zinc orthostannate (Zn₂SnO₄) in P4₁22, #91, Ag_Sn defect by DD-RSH-CAM => Ag–O nearest-neighbour bond length for charge +1 1.96 Å, Ag displacement from the ideal lattice site, charge state +1 0.05 Å, Ag–O nearest-neighbour bond length for charge 0 1.98 Å, Ag displacement from the ideal lattice site, charge state 0 0.03 Å, Ag–O nearest-neighbour bond length for charge -1 2.11 Å, Ag displacement from the ideal lattice site, charge state -1 0.00 Å
cuprite copper(I) oxide, Ag_Cu defect by r2SCAN meta-GGA => Ag–O nearest-neighbour bond length for charge 0 2.11 Å, Ag displacement from the ideal lattice site, charge state 0 0.01 Å